formula & space group & case & theory & result \\
\hline
Al$_{4}$SrO$_{7}$ & Pnma & - & DFT-r2SCAN & enthalpy of formation -3.24 eV/atom \\
GeTeS & P21/c & - & r2SCAN+D4 & largest principal value of the lattice thermal conductivity tensor at 300 K from r²SCAN with van der Waals interactions 1.6 W/(m K) \\
SnTi$_{3}$N$_{2}$ & P6$_{3}$/mmc & - & anisotropic Eliashberg theory in PBEsol & superconducting critical temperature T$_{c}$ (anisotropic Migdal–Eliashberg) 15.4 K \\
ZnSc$_{2}$N & Cmcm & - & DFT-r2SCAN & shear modulus 58 GPa; Young's modulus of elasticity 148 GPa \\
Ir$_{2}$Rh$_{7}$ & P$\bar{3}$1m & - & DFT-r2SCAN & intermediate-to-maximum principal plasma frequency ratio 1; solar-weighted absorptance of a planar surface 17 %; visible light transmittance of a film 10 nm thick 9 %; Q$_{LSP}$ (−ε′/ε″) at 633 nm 0.99; 633 nm reflectivity 81 %; reflectance difference between polarizations at 633 nm 0 points \\
Mg$_{3}$SiO$_{5}$ & P6$_{3}$mc & temperature: 300 & Boltzmann equation in the hybrid HSE06 & mean relative phonon linewidth at 300 K (BTE, HSE06) 8.46 % \\
Ag$_{2}$Y$_{3}$ & P4/mbm & no spin & r2SCAN+rVV10 & enthalpy of formation -0.20 eV/atom \\
Ga$_{2}$Y$_{5}$O$_{2}$ & Imma & - & DFT-r2SCAN & net spin moment 0.00 μB per atom \\